With vdW-DF-cx, we obtain for trigonal Y3Te2S [P-3m1] a crystallographic density Dx of 5.97 g/cm3, a formation energy ΔEcp relative to the most competing phases of 59 meV per atom and a density of states at the Fermi level of 0.71 per eV per atom.
With HSE06 hybrid DFT, we obtain for rhombohedral SrCa2(PO4)2 [R-3m] a theoretical bandgap energy of 7.4 eV.
With r²SCAN+rVV10, we obtain for orthorhombic CaPdBi [Pnma] a crystallographic density Dx of 8.28 g/cm3, a formation energy ΔEcp relative to the most competing phases of -57 meV per atom, an energy of cohesion of 3.89 eV per atom and a density of states at the Fermi level of 0.47 per eV per atom.
Calculations on monoclinic Ag3BiSe4 [C2/m] with r²SCAN+rVV10 yield a magnetic moment of 0.0 Bohr magnetons per atom.
With r²SCAN+rVV10, we obtain for Ba2ZnO3 [C2/c] a K0 of 88 GPa.
With Meep, on r²SCAN, we obtain for tetragonal LaSc4Ag5 [P4/mmm] a wire-grid polarizer extinction ratio at 365 nm of 17.8 dB and a wire-grid polarizer transmittance at 365 nm of 62 %.
Calculations on hexagonal Ba2Cu6P3 [P-62m] with phonons alone in r²SCAN, at 300 K yield a r2SCAN electron mean free path at room temperature, including any spin-orbit correction of 18.6 nm and an intrinsic (phonon-limited) resistivity ρ at room temperature of 30.33 μΩ cm.
Calculations on stannite Cu2HgSiTe4 with r2SCAN meta-GGA yield a degree of cancellation of the positive thermal expansivity contribution by negative-γ phonon modes at room temperature (r2SCAN meta-GGA) of 4 %, a mean linear thermal expansion coefficient at room temperature within the full quasi-harmonic approximation (r2SCAN) of 11.5 ppm/°C and an adiabatic temperature change with pressure dT_ad/dP (300 K, r2SCAN) of 6.84 K/GPa.
Calculations on L10 PdZn [P4/mmm] with r2SCAN meta-GGA yield a plasma frequency anisotropy ωp,mid/ωp,max along the principal axes of 0.70, a flat-surface absorptance averaged over the solar spectrum of 32 %, a visible light transmittance of a film 10 nm thick of 39 %, a localised surface plasmon Q factor (−ε1/ε2) for 532 nm light of 0.341, a power reflection coefficient at 532 nm of 54 % and a 532 nm reflectivity contrast between light polarizations of 18 points.
Calculations on tetragonal AgZn2InTe4 [I-42m] with HSE06 hybrid DFT yield a magnetic moment of 0.0 Bohr magnetons per atom.
With HSE06 hybrid DFT, we obtain for CsSn2(AsO4)3 [R-3c] a volume of 16 Å³ per atom.
With r2SCAN meta-GGA, we obtain for the orthorhombic Ti2TaSn (0 1 0) surface [Cmcm] an E_vac − EF of 4.6 eV.
Calculations on kermesite (Sb2OS2) [P-1] with r²SCAN+rVV10 yield a formation energy per atom of -0.7 eV per atom.
Calculations on NiSb2O4 [P42/mbc] with HSE06 hybrid DFT yield a theoretical direct band gap of 3.13 eV and a theoretical Eg^SOC of 2.93 eV.
With r2SCAN meta-GGA, we obtain for G-phase Sc6Ni16Si7 a formation energy per atom of -0.8 eV per atom.
With r²SCAN+U, we obtain for CaCu2O3 [Cmmm] a theoretical direct band gap of 2.02 eV.
With HSE06 hybrid DFT, we obtain for Zn2InPN4 [Pmn21] a formation energy per atom of -0.4 eV per atom.
Calculations on Zr4Rh7Si6 [Im-3m] with linear response in r²SCAN yield a dimensionless e-ph coupling constant of 0.39.
With Meep, on r²SCAN, we obtain for Th3OsSe2 [C2/m] a wire-grid polarizer extinction ratio at 193 nm of 21.7 dB and a wire-grid polarizer transmittance at 193 nm of 33 %.
Calculations on orthorhombic MgCd2O3 [Cmc21] with AMSET without the carriers' screening of phonons (r²SCAN's bands fitted to HSE06's, with spin-orbit coupling) yield an AMSET hole drift mobility at T = 900 K of 0.0 cm2/V·s, a (S²σ)_max for hole doping (AMSET, T = 900 K) of 3.1 μW/(cm K²), an AMSET-predicted Seebeck coefficient α at nh = 10¹⁹ cm⁻³ and T = 900 K of 645 uV/K, a peak p-type ZT at 900 K with an assumed lattice thermal conductivity of 0.27, an AMSET hole mobility along the second-best axis at 900 K of 0.0 cm2/V·s and an intrinsic hole–polar-phonon scattering rate at 900 K of 777.5 per ps.
With DD-r²SCANH with spin-orbit coupling, we obtain for spinel Sn3N4 [Fd-3m] a theoretical bandgap energy of 1.8 eV. Experiment gives Sn3N4 (Fd-3m) a band gap of 1.55 eV (γ, spinel).
Calculations on the (331) surface of NiZnSb [F-43m] (no spin) with r2SCAN meta-GGA yield a specific surface energy of 1.0 J/m^2.
With r2SCAN meta-GGA, we obtain for GaTiOF5 [P1] a crystallographic density Dx of 3.78 g/cm3, a formation energy ΔEcp relative to the most competing phases of 14 meV per atom and an energy of cohesion of 5.06 eV per atom.
With r2SCAN meta-GGA, we obtain for tetragonal BaLa4Ag5 [P4/mmm] a crystallographic density Dx of 7.09 g/cm3, a formation energy ΔEcp relative to the most competing phases of 20 meV per atom, an energy of cohesion of 3.46 eV per atom and a density of states at the Fermi level of 0.80 per eV per atom.